Computed values

- AlTb3 [Pm-3m]: r²SCAN (remark: 4f moments left out; the magnetic order is undecided) magnetization M 0.2 μB/atom
- Ti2Tb2O5S2 [I4/mmm]: HSE (remark: 4f moments left out) magnetization M 0.0 μB/atom
- AuNiHf [I4mm]: r²SCAN magnetization M 0.0 μB/atom
- TbAu2TlAs2 [P-3m1]: r²SCAN (remark: 4f moments left out) magnetization M 0.0 μB/atom
- AgHfF6 [C2/m]: r²SCAN magnetization M 0.0 μB/atom
- MgBi2O6 [P-31m]: HSE magnetization M 0.0 μB/atom
- GdHIF [R-3m]: r²SCAN magnetization M 0.0 μB/atom
- Ca2GeSiN4 [Pc]: r²SCAN magnetization M 0.0 μB/atom
- SnRe5Ti6 [Immm]: r²SCAN magnetization M 0.0 μB/atom
- InBiO2 [P6_3/mmc]: r²SCAN magnetization M 0.0 μB/atom
- GaCo5Mn4 [R-3m]: r²SCAN (remark: the magnetic order is undecided) magnetization M 0.0 μB/atom
- Tb3As2S [C2/m]: r2SCAN+rVV10 (remark: 4f moments left out) magnetization M 0.0 μB/atom
- BaCN2 [R-3c]: r²SCAN magnetization M 0.0 μB/atom
- Cd3SrO4 [Cmmm]: r²SCAN magnetization M 0.0 μB/atom
- SnIn2ZnO6 [Ibca]: r2SCANh magnetization M 0.0 μB/atom
- SrSb3 [C2/m]: r²SCAN magnetization M 0.0 μB/atom